{"compound": "tricopper silicide", "space_group": "Imm2, No. 44", "method": "DFT (r2SCAN)", "reflectivity for light of wavelength 450 nm [%]": 61, "reflectivity for light of wavelength 550 nm [%]": 62, "reflectivity for light of wavelength 633 nm [%]": 62, "reflectivity for light of wavelength 650 nm [%]": 62}
{"compound": "YPd3S4", "space_group": "Pm-3n", "method": "DFT (r2SCAN)", "reflectivity for light of wavelength 450 nm [%]": 38, "reflectivity for light of wavelength 550 nm [%]": 38, "reflectivity for light of wavelength 633 nm [%]": 43, "reflectivity for light of wavelength 650 nm [%]": 42}
{"compound": "Au5Zr", "space_group": "C2/m, No. 12", "method": "DFT (r2SCAN)", "reflectivity for light of wavelength 450 nm [%]": 47, "reflectivity for light of wavelength 550 nm [%]": 44, "reflectivity for light of wavelength 633 nm [%]": 47, "reflectivity for light of wavelength 650 nm [%]": 48}
{"compound": "Ag2Mg3Y", "space_group": "C2/m, No. 12", "method": "DFT (r2SCAN)", "reflectivity for light of wavelength 450 nm [%]": 69, "reflectivity for light of wavelength 550 nm [%]": 69, "reflectivity for light of wavelength 633 nm [%]": 69, "reflectivity for light of wavelength 650 nm [%]": 69}